Simulation summary

We ran DFT (r2SCAN) on Lu(BF4)F2 (P2_1/m, monoclinic) and found that its high-frequency dielectric constant is 1.96, its lowest zone-centre optical mode frequency is 40 cm^-1 and its maximum zone-center phonon frequency with LO-TO splitting is 1178 cm^-1.
When the sodium thallium aluminum telluride Na2TlAlTe4 (I-42m, tetragonal) is calculated with DFT (r2SCAN), the high-frequency dielectric constant is 9.45.
We ran DFT (r2SCAN) on the sodium niobium tungsten oxide NaNbWO6 (R3, rhombohedral) and found that its high-frequency dielectric constant is 5.03, its lowest zone-centre optical mode frequency is 74 cm^-1, its maximum zone-center phonon frequency with LO-TO splitting is 998 cm^-1 and its mean polar phonon frequency is 115 cm^-1.
When AgScP2S6 (P-31c, trigonal) is calculated with DFT (r2SCAN), the high-frequency dielectric constant is 6.08.